DFT results

With optB88-vdW, we obtain for a neutral Va_S center (site 3 of 4) in hexagonal WMo2SnS8 (P-6m2) (supercell size: 48 atoms) a calculated E_gap (HOMO-LUMO) of 0.000 eV.

With r2SCAN+D3(BJ), we obtain for the (010) facet of monoclinic Ca3YZr2N6 (C2/m) (10.0 Å thick) a work function Φ of 3.89 eV.

Calculations on the (100) facet of orthorhombic V2Ni3 (Cmcm) (12.6 Å thick) with MEAM (force field) yield a surface energy per unit area of 2.37 J/m2.

With DFT-HSE06, we obtain for a neutral Fe-on-Ti antisite (site 3 of 3) in Ti5FeN6 (C2/m) (36-atom cell) (remark: not the ground state) an average DOS within approximately ±0.4 eV of the Fermi level of 0.221 states/eV per atom, a spin polarization ratio near the Fermi energy of -13.32 %, a cell spin magnetic moment of 16.08 μ_B and a max. atomic spin moment m_s of 3.530 μ_B.